Calculated properties

intermetallic MgHfIrZn [F4̄3m], on the lattice of MgTiIrZn / DFT-PBEsol / lowest optical-branch frequency at the BZ center (negative for an imaginary mode) 131.7 cm^-1 / λ_ep 0.484 / mean free path l_e of conduction electrons at 300 K 4.255 nm
LaFe₂Si (lanthanum iron silicide) [C2/m] / DFT-PBEsol (remark: doubtful: it relaxed to a cell whose proportions differ from the given one's by over 8%) / density of states N(E) averaged over approximately E_F ± 0.4 eV 0.831 states/eV per atom / spin polarisation near the Fermi level -6.14 % / highest spin moment of any atom 1.345 μB